Calculated properties

| Crystal | Symmetry | Case | Theory | Remark | Result |
|---|---|---|---|---|---|
| sinoite (disilicon dinitride oxide) | - | O-on-N antisite defect (O_{N}), net spin 0 μB at charge +1 and 1 μB at charge 0 | HISS | one charge is never the lowest (negative U); one vibration describes it poorly; from an extrapolated curve; such values missed their lab check | Huang–Rhys factor in charge state 0, starting from the geometry of charge state +1 68 |
| α-Al2O3 | R-3c | interstitial W, net spin 0 μB at charge 0 and 1 μB at charge -1 | DFT-r2SCAN | a lower electronic state was found; one charge is never the lowest (negative U); one vibration describes it poorly; such values missed their lab check | Huang–Rhys factor in charge state 0, starting from the geometry of charge state -1 65; effective phonon energy at charge 0, 0/-1 configuration coordinate 42 meV; effective phonon energy at charge -1, 0/-1 configuration coordinate 52 meV; PL FWHM (0 K, hole capture, initial charge -1) 0.52 eV |
| alpha-quartz SiO2 | P3221 | C on O's site next to interstitial Li, net spin 1 μB at charge +2 and 2 μB at charge +1, in a metastable form at charge +1 | DFT-HSE06 | one charge is never the lowest (negative U); the pair isn't bound at some charges; one vibration describes it poorly; from an extrapolated curve; such values missed their lab check | Huang–Rhys factor in charge state +1, starting from the geometry of charge state +2 150 |
| alpha-gallium(III) nitride | - | F–Li defect pair (F_{i}–Li_{Ga}), net spin 0 μB at charge -1 and 1 μB at charge -2 | DD-r²SCAN | a lower electronic state was found; one vibration describes it poorly; such values missed their lab check | Huang–Rhys factor in charge state -1, starting from the geometry of charge state -2 72; effective phonon energy at charge -1, -1/-2 configuration coordinate 27 meV; effective phonon energy at charge -2, -1/-2 configuration coordinate 37 meV |
| zinc-blende boron nitride | - | B interstitial (B_{i}), net spin 0 μB at charge +1 and 1 μB at charge 0, in a metastable form at charge +1 | DD-r²SCAN | one vibration describes it poorly; such values missed their lab check | Huang–Rhys factor in charge state +1, starting from the geometry of charge state 0 11; effective phonon energy at charge +1, +1/0 configuration coordinate 97 meV; Huang–Rhys factor in charge state 0, starting from the geometry of charge state +1 24; effective phonon energy at charge 0, +1/0 configuration coordinate 104 meV |
| cubic Y2O3 | Ia-3 | Ge on Y's site, on the Y site with 6 O neighbours at a mean 2.28 Å, net spin 0 μB at charge -1 and 1 μB at charge -2, in a metastable form at charge -1 | DFT-r2SCAN | one vibration describes it poorly; such values missed their lab check | Huang–Rhys factor in charge state -1, starting from the geometry of charge state -2 59; effective phonon energy at charge -1, -1/-2 configuration coordinate 21 meV; effective phonon energy at charge -2, -1/-2 configuration coordinate 20 meV |
| cubic gallium(III) arsenide | - | vacancy–S defect pair (V_{As}–S_{As}), net spin 0 μB at charge +2 and 1 μB at charge +1 | DFT-HSE06 | one charge is never the lowest (negative U); the pair isn't bound at some charges; one vibration describes it poorly; such values missed their lab check | Huang–Rhys factor in charge state +2, starting from the geometry of charge state +1 50; effective phonon energy at charge +2, +2/+1 configuration coordinate 12 meV; Huang–Rhys factor in charge state +1, starting from the geometry of charge state +2 34; effective phonon energy at charge +1, +2/+1 configuration coordinate 15 meV |
| β-trisilicon tetranitride | - | H–Ge defect pair (H_{i}–Ge_{Si}), net spin 0 μB at charge +1 and 1 μB at charge 0 | DFT-r2SCAN | it has rearranged away from the named sites; one charge is never the lowest (negative U); one vibration describes it poorly; such values missed their lab check | Huang–Rhys factor in charge state +1, starting from the geometry of charge state 0 65; effective phonon energy at charge +1, +1/0 configuration coordinate 44 meV; effective phonon energy at charge 0, +1/0 configuration coordinate 41 meV |